Calculated properties

hydrogen adatom on a clean iridium (111) surface (coverage 0.98 per nm²) was studied in rev-vdW-DF2, where its d_min(H_ads-Ir_surf) equals 1.60 Å.